{"formula": "ordered Ga0.75Al0.25P", "sg": "No. 215", "case": "cobalt substitutional on aluminum, ordered phase of the alloy", "xc": "r²SCAN", "local moment on the Co atom (charge -1, in its PAW sphere) [μB]": 2.15, "local moment on the Co atom (charge -2, in its PAW sphere) [μB]": 1.69}